Calculated properties

At the HSE level, a nearest-neighbor H$_\text{i}$–Hf$_\text{Al}$ pair in alpha-Al$_{2}$O$_{3}$ in R$\bar{3}$c (ground-state configuration in each charge state) (remark: the pair may not be bound; not checked against measurements) shows an ε(+2/0) − E$_{VBM}$ at ΔV/V = -1.5% (hydrostatic) of 4.234 eV, an ε(+2/0) − E$_{VBM}$ at ΔV/V = +1.5% (hydrostatic) of 4.326 eV, a thermodynamic transition level ε(+2/0) relative to the valence band maximum under -2% biaxial strain in the (001) plane of 4.357 eV, a thermodynamic transition level ε(+2/0) relative to the valence band maximum under +2% biaxial strain in the (001) plane of 4.004 eV, a Fermi level above E$_{V}$ at which the stable charge state changes between +2 and 0, for the lowest-energy defect orientation at -1% strain under uniaxial stress along [100] of 4.312 eV and a Fermi level above E$_{V}$ at which the stable charge state changes between +2 and 0, for the lowest-energy defect orientation at +1% strain under uniaxial stress along [100] of 4.241 eV.
At the HSE level, a nearest-neighbor F$_\text{O}$–Ca$_\text{Y}$ pair in cubic Y$_{2}$O$_{3}$ in Ia$\bar{3}$ (ground-state configuration in each charge state) (remark: the supercell may bias an open shell's anisotropy; not checked against measurements) shows an ε(+1/0) − E$_{VBM}$ at ΔV/V = -1.5% (hydrostatic) of 0.339 eV, an ε(+1/0) − E$_{VBM}$ at ΔV/V = +1.5% (hydrostatic) of 0.381 eV, an E$_{v}$-referenced +1/0 charge-state transition energy at -2% biaxial strain in the (001) plane, most favourable orientation of 0.365 eV, a Fermi level above E$_{V}$ at which the stable charge state changes between +1 and 0, for the lowest-energy defect orientation at -1% strain under uniaxial stress along [110] of 0.353 eV and a Fermi level above E$_{V}$ at which the stable charge state changes between +1 and 0, for the lowest-energy defect orientation at +1% strain under uniaxial stress along [110] of 0.367 eV.